* CsHgIBr2 [No. 11]: r2SCAN+rVV10 CBM effective mass 0.50 m_e
* C12H10AgN3O5 [C2]: r2SCAN+rVV10 CBM effective mass 5.70 m_e
* CsLiNpO3 [No. 63]: r²SCAN CBM effective mass 3.70 m_e
* AgBiCu2F8 [No. 97]: r²SCAN CBM effective mass 16.00 m_e
* K2Ag2NpS4 [C2/m]: r²SCAN CBM effective mass 8.50 m_e
* LiSrBS3 [No. 62]: r²SCAN CBM effective mass 1.10 m_e
* potassium lithium sulphate (KLiSO4) [No. 159]: r²SCAN CBM effective mass 0.62 m_e
* CaNpTcO6 [P-31c]: r²SCAN CBM effective mass 9.50 m_e
* Rb4Y3PuSe8 [No. 166]: r2SCAN+rVV10 CBM effective mass 11.00 m_e
* Ca2CoSbO6 [No. 14]: r2SCAN+U CBM effective mass 17.00 m_e
* Sr2CeNpAs4 [No. 10]: r2SCAN+rVV10 CBM effective mass 39.00 m_e
* ZnSc2S4 [Fd-3m]: r²SCAN CBM effective mass 0.33 m_e
* NaAmMo2O8 [No. 82]: r²SCAN CBM effective mass 22.00 m_e
* Cs3TlNp2Se6 [No. 12]: r2SCAN+rVV10 CBM effective mass 14.00 m_e
* Rb2ZnTe2 [Ibam]: r2SCAN+rVV10 CBM effective mass 1.00 m_e
* Ca7SiN6 [No. 60]: r²SCAN CBM effective mass 0.48 m_e